Computed values

single CuInP2S6-type layer of CuScP2Se6, in a form with the mobile ion in the middle plane, moved towards the phosphorus, on the polar form's lattice by DFT-PBEsol (remark: not checked against measurements) -> E − E_polar -29.56 meV per 10-atom cell
zinc-blende GaAs (No. 216), (H_i + Sn_Ga) complex, charge +1, spin 1/2, about C3v symmetry, nucleus: Sn with 4 As at 2.60 to 2.95 Å, part of the defect and with the most spin by r2SCAN on HSE06 geometries (remark: this charge is never the stable one; the isotropic part lacks core polarization) -> Fermi contact term of the ¹¹⁹Sn hyperfine interaction -3991 MHz, axial component b of the tin-119 hyperfine tensor (A∥ = A_iso + 2b) -273 MHz
amorphous Cu50Ta50 with one added Y atom, inserted into the largest voids, then relaxed, average over sites by RPBE on r2SCAN geometries (remark: the same calculation in r2SCAN missed its lab check; a learned potential made the glass; other atoms move most in some hops; single hops understate the barrier to diffusion) -> minimum migration energy for one hop 1.65 eV
the reaction SiF2I2* → SiFI2* + F* on Si/Ti-terminated Ti5Si3(0001) by harmonic transition-state theory on RPBE//rev-vdW-DF2 (remark: the program warned about an electronic state; the barrier may be too low, as DFT didn't follow the whole path; it probably has a faster way to split) -> log10(k_rev/s⁻¹) at 300 °C, per site at unit coverages -0.6, log10 of the fraction of gas-phase collisions with the surface that lead to reaction at 300 °C 0.0
amorphous indium-zinc oxide (1:1 In:Zn), O atom (neighbours Zn at 1.95 Å (which has 4 O), In at 2.10 Å (6 O), In at 2.12 Å (6 O), Zn at 2.34 Å (5 O)), defect-free quenched configuration #5, spectral broadening 1 eV, measured ZnO peak used as the energy calibration standard by r2SCAN with half a core hole (remark: not checked against measurements; a learned potential made the glass) -> maximum cross-section σ_max of the 1st of 3 O K-edge absorption peaks 1.19 Mb, maximum cross-section σ_max of O K-edge absorption peak 2 of 3 0.93 Mb, oxygen K-edge X-ray absorption cross section at peak 3 of 3 0.95 Mb
reaction Ru(dmbd)(CO)3* → Ru(CO)3* + dmbd* on Al-terminated RuAl(100) precovered with 14.9 Al per nm², 1.61 nm² cell, dmbd: 2,3-dimethylbutadiene by RPBE//rev-vdW-DF2 (remark: the barrier may be far too high, as the path may not begin at the reactant's lowest pose; the layer is metastable; only an estimate, as no saddle converged; further bonds break past the saddle) -> ETS relative to the gas-phase reactant 1.13 eV
ZrF3I + HI → ZrF2I2 + HF (gas-phase protonolysis) by PW6B95-D3(BJ)//ωB97X-D3(BJ) (remark: the same calculation in ωB97M-V missed its lab check on transition metals' reaction enthalpies) -> ΔrH(298 K) 33.7 kJ mol⁻¹
monoclinic ZrO2 (P21/c), Ag on Zr's site, charge 0, spin 1/2, about C1 symmetry, nucleus: O with 3 Zr at 2.08 to 2.18 Å, 2.7 Å from the atom with the most spin by DFT-HSE06 (remark: a lower, rearranged state exists) -> oxygen-17 hyperfine interaction tensor eigenvalue closest to zero -0.03 MHz, intermediate-magnitude principal value of the ¹⁷O hyperfine tensor 0.28 MHz, oxygen-17 hyperfine interaction tensor eigenvalue farthest from zero -12.6 MHz, core-polarisation term of the isotropic ¹⁷O HFCC 3.38 MHz
cleavage of hydrogen from surface-bound AlHF, with AlF and H both staying adsorbed, on NiAl(100) terminated by aluminum by RPBE//rev-vdW-DF2 (remark: this method puts whole depositions too far uphill) -> surface reaction energy ΔE, each adsorbate in its own cell -0.34 eV
theta-Al2O3 (C2/m), N on O's site, on the O site with 3 Al neighbours at a mean 1.83 Å, net spin 1 μB at charge +2 and 0 μB at charge +1, in a metastable form at charge +1 by HISS (remark: this method missed its lab check) -> (+1/+2) level relative to the valence band maximum 2.38 eV, (+1/+2) level's depth below the conduction band minimum 5.46 eV
cubic Ag (No. 225), N_i, lowest-energy site, N coordinated by 6 Ag, N from NH3 with H2 released by DFT-r2SCAN (remark: this method missed its lab check on heats of solution) -> solution energy without ZPE correction 4.18 eV, solution energy E_sol including zero-point energy 3.73 eV
bare W(110), C atom (in C2H4; bonded to 2 H and C, and to 2 W of the surface) of the adsorbed product of the step Et* → CH2=CH2* + H* (earlier: Et is adsorbed alone), coverage 0.88 per nm² by r2SCAN ΔSCF on r2SCAN+rVV10 geometries (remark: not checked against measurements; the product may have lower forms) -> vacuum-referenced C 1s binding-energy shift (work function of the adsorbate-free surface added) vs. gas-phase C2H6 (C bonded to 3 H and C) -1.67 eV, C 1s XPS shift, initial-state part (ref. C bonded to 3 H and 1 C in C2H6 gas, Φ of adsorbate-free surface added) 2.17 eV, final-state term of the C 1s CLS (ref. C bound to 3 H and C in C2H6 gas, adsorbate-free surface WF added) -3.84 eV